Simulation summary

monoclinic CaBr4 (space group C2/m, No. 12) / DFT (r2SCAN) / shear modulus: 4 GPa / Young's modulus: 12 GPa
NaHf4N5 (space group Immm) / DFT (r2SCAN) / shear modulus: 167 GPa / Young's modulus: 402 GPa
monoclinic guanidinium hexafluorosilicate (SiC2N6H12F6) (space group C2/m, No. 12) / r2SCAN+D4 / shear modulus: 7 GPa / Young's modulus: 19 GPa
monoclinic CaIn4 (space group C2/m, No. 12) / r2SCAN+rVV10 / shear modulus: 20 GPa / Young's modulus: 53 GPa
rhombohedral SbSiTe3 (space group R3m, No. 160) / r2SCAN+rVV10 / shear modulus: 14 GPa / Young's modulus: 36 GPa
orthorhombic lanthanum chromium oxide / r2SCAN+U / shear modulus: 99 GPa / Young's modulus: 252 GPa
tetragonal Ta2MnB2 (space group P4/mbm, No. 127) / r2SCAN+rVV10 / shear modulus: 210 GPa / Young's modulus: 498 GPa
tetragonal SrCuSeF (space group P4/nmm, No. 129) / DFT (r2SCAN) / shear modulus: 29 GPa / Young's modulus: 75 GPa
Si8Te7S (space group R3m) / r2SCAN+rVV10 / shear modulus: 34 GPa / Young's modulus: 80 GPa
tetragonal Ba4Mg (space group I4/mmm, No. 139) / r2SCAN+rVV10 / shear modulus: 7 GPa / Young's modulus: 17 GPa
trigonal palladium metaarsenate (PdAs2O6) (space group P-31m, No. 162) / DFT (r2SCAN) / shear modulus: 86 GPa / Young's modulus: 220 GPa
tetragonal Ba3In2O6 (space group I4/mmm, No. 139) / r2SCAN+rVV10 / shear modulus: 43 GPa / Young's modulus: 113 GPa
tetragonal Ta2ZnGa2Al3 (space group P-4m2, No. 115) / DFT (r2SCAN) / shear modulus: 105 GPa / Young's modulus: 252 GPa
orthorhombic Zr4BN (space group Imma, No. 74) / DFT (r2SCAN) / shear modulus: 64 GPa / Young's modulus: 164 GPa
cubic Zr2TcRu (space group Fm-3m, No. 225) / DFT (r2SCAN) / shear modulus: 87 GPa / Young's modulus: 227 GPa
tetragonal Mg2SnSiN4 (space group I-4, No. 82) / DFT (r2SCAN) / shear modulus: 84 GPa / Young's modulus: 214 GPa